Computed values

r2SCAN meta-GGA run on CsNb30C17O6 (C2/m) finished: average volume per atom = 14 Å^3/atom
r²SCANh run on Na2B5C2N3 (C2221, No. 20) finished: calculated energy gap = 1.9 eV
r2SCAN meta-GGA run on LaY2Ag3F12 (P-6), (11-20) surface finished: surface formation energy = 0.6 J m⁻²
RPA, on RPBE's structures run on TiGaAl2 (I4/mmm, No. 139), (112) facet, sites: 1 finished: RPA adsorption energy of H = -0.30 eV, RPA adsorption energy of N = -1.22 eV, hydrogen adsorption energy minus nitrogen adsorption energy within the random-phase approximation (RPA) = 0.92 eV
GW (G0W0 from r²SCAN) run on BaIn2Te4 (Cccm, No. 66), start: r²SCAN finished: calculated energy gap = 2.2 eV
r2SCAN meta-GGA run on Mn6Si2B (P-62m) finished: formation enthalpy = -0.3 eV per atom
r²SCAN+U run on NaNd3CuHf(SO4)4(TeO3)4 (P1, No. 1) finished: average volume per atom = 14 Å^3/atom
HSE06 hybrid DFT run on Bi12RhTa2TcO28 (P1, No. 1) finished: calculated SOC-corrected band gap = 1.24 eV, crystallographic density Dx = 8.93 g/cm3, energy relative to competing phases = 48 meV atom⁻¹
a learned potential (on structures that it relaxed and DFT didn't) run on Al2V4O9 (P-3c1), ion: Cu, by: interstitial, directions: 1 finished: MLFF-predicted migration energy Em of Cu_i along the easiest route = 2.00 eV
HSE06 hybrid DFT run on B-type holmium(III) oxide (remark: 4f levels left out) finished: calculated energy gap = 5.6 eV [experimental value: Ho2O3 (Ia-3): band gap = 5.3 eV]
r²SCAN+rVV10 run on Li2TbYTe4 (P2/m) (remark: 4f moments left out) finished: total magnetic moment per atom = 0.0 μB/atom
r2SCAN meta-GGA run on Ti4WC4N (P63/mmc, No. 194) finished: incompressibility = 298 GPa
r²SCAN+rVV10 run on ThSb3N (P4/nmm, No. 129) finished: crystallographic density Dx = 7.98 g/cm3, energy relative to competing phases = 71 meV atom⁻¹, E_coh = 4.73 eV per atom, density of states at the Fermi level = 0.29 per eV per atom
r2SCAN meta-GGA run on Sc13N15 (I4mm, No. 107) finished: crystallographic density Dx = 3.75 g/cm3, energy relative to competing phases = 56 meV atom⁻¹, E_coh = 6.40 eV per atom
r2SCAN meta-GGA run on Al23VTe12S24 (P1) finished: average volume per atom = 26 Å^3/atom
HSEsol run on CaAg2Te2 (P-3m1, No. 164) finished: calculated minimum vertical gap between the valence and conduction bands = 1.78 eV, calculated SOC-corrected band gap = 1.51 eV, crystallographic density Dx = 6.38 g/cm3, energy relative to competing phases = -6 meV atom⁻¹